Calculated properties

Within MACE-MPA-0 (machine-learned potential), Al<sub>2</sub>Co<sub>4</sub>Ir in No. 160 is found to have a mean atomic volume of 12.5 Å^3/atom.